Calculated properties

* Ta$_{14}$AuS$_{2}$ [R$\bar{3}$], Cl substitutional on S, substituted fraction x = 1/4: PET-MAD-S 1.6 (machine-learned potential) substitution energy E$_{sub}$ 2.40 eV
* ordered InP$_{0.125}$As$_{0.875}$ [Cm], Sn substitutional on In (site 5 of 8), substituted fraction x = 1/16: r²SCAN (remark: doubtful) substitution energy E$_{sub}$ 1.18 eV
* ZrPdSi [Pnma], Li substitutional on Pd, substituted fraction x = 1/8: r2SCAN+rVV10 (remark: doubtful: it includes the strain energy of another functional's geometry) substitution energy E$_{sub}$ 1.53 eV
* β-PbO2 [P42/mnm], Ta substituting for Pb, 1 in 8: rSCAN (remark: doubtful: it includes the strain energy of another functional's geometry) substitution energy E$_{sub}$ -7.43 eV
* Ta$_{2}$TiC$_{3}$ [P$\bar{3}$m1], N substitutional on C (site 4 of 4), substituted fraction x = 1/24: HSE substitution energy E$_{sub}$ -0.77 eV
* MgB$_{4}$ (magnesium tetraboride) [Pnma], Cd substitutional on B (4-fold site), substituted fraction x = 1/32: MACE-MPA-0 (machine-learned potential) substitution energy E$_{sub}$ 4.24 eV
* ordered Cd$_{0.5}$Hg$_{0.5}$S [R3m], Zn substitutional on Hg, substituted fraction x = 1/7: DFT-LDA (remark: doubtful: it includes the strain energy of another functional's geometry) substitution energy E$_{sub}$ -1.20 eV
* antifluorite Mg2Ge [Fm-3m], P substituting for Mg, 1 in 16: r2SCAN+rVV10 (remark: doubtful) substitution energy E$_{sub}$ 2.36 eV
* Ag$_{2}$CdSiS$_{4}$ [Pmn2$_{1}$], As substitutional on Cd, substituted fraction x = 1/4: DFT-LDA (remark: doubtful: it includes the strain energy of another functional's geometry) substitution energy E$_{sub}$ 2.41 eV
* HfZr$_{2}$NbN$_{4}$ [P2/m], Cl substitutional on N (next to 2 Hf, 1 Nb and 3 Zr), substituted fraction x = 1/16: r²SCAN (remark: doubtful: two programs disagree under PBEsol) substitution energy E$_{sub}$ 4.28 eV
* ScAlO3 perovskite [Pnma], Te substituting for Al, 1 in 8: GGA-PBEsol substitution energy E$_{sub}$ 10.38 eV
* NiHfP2 [P4/nmm], Au substituting for Ni, 1 in 8: PET-OMat-S (machine-learned potential) substitution energy E$_{sub}$ 2.25 eV
* stannite Cu2ZnGeSe4 [I-42m], Mn substituting for Zn, 1 in 4: GGA-PBEsol substitution energy E$_{sub}$ 0.76 eV
* CsHPtF6 [C2], Sb substituting for Pt, 1 in 4: DFT-LDA (remark: doubtful: it includes the strain energy of another functional's geometry) substitution energy E$_{sub}$ -3.46 eV
* Mo2RhCo [P4/mmm], Nb substituting for Mo, 1 in 16: PET-OMat-S (machine-learned potential) substitution energy E$_{sub}$ -0.30 eV
* BaSr$_{3}$Sb$_{2}$O [I4mm], F substitutional on O, substituted fraction x = 1/5: HSE substitution energy E$_{sub}$ 0.20 eV
* ZrS$_{2}$I$_{2}$, Cl substitutional on I in a sheet, substituted fraction x = 1/12: HSE substitution energy E$_{sub}$ -0.89 eV
* Ti$_{4}$Ir$_{7}$Si$_{6}$ [Im$\bar{3}$m], Ta substitutional on Ti, substituted fraction x = 1/8: optPBE-vdW (remark: doubtful: it includes the strain energy of another functional's geometry) substitution energy E$_{sub}$ 1.33 eV
* SnGe9Si2 [Cm], As substituting for Ge (site 4 of 9), 1 in 27: DFT-LDA (remark: doubtful) substitution energy E$_{sub}$ 0.52 eV
* AgCuCdSnSe$_{4}$ [I$\bar{4}$], S substitutional on Se, substituted fraction x = 1/20: GGA-PBEsol substitution energy E$_{sub}$ -0.15 eV
* Cs2RbInI4 [P2/m], Hg substituting for In, 1 in 4: SevenNet-l3i5 (machine-learned potential) substitution energy E$_{sub}$ 0.82 eV
* Ca$_{2}$Sn$_{3}$O$_{8}$ [C2/m], Ga substitutional on Sn (site 1 of 2), substituted fraction x = 1/6: r2SCAN+rVV10 (remark: doubtful: it includes the strain energy of another functional's geometry) substitution energy E$_{sub}$ 1.88 eV
* MgLa$_{3}$Pt$_{2}$AuIn$_{2}$ [Amm2], Hg substitutional on In, substituted fraction x = 1/8: PET-OMAD-S (machine-learned potential) substitution energy E$_{sub}$ 0.05 eV
* MgLaRu [P31m], Ni substitutional on Ru (next to 3 La and 6 Mg), substituted fraction x = 1/9: MS-B86bl (remark: doubtful: it includes the strain energy of another functional's geometry) substitution energy E$_{sub}$ -0.88 eV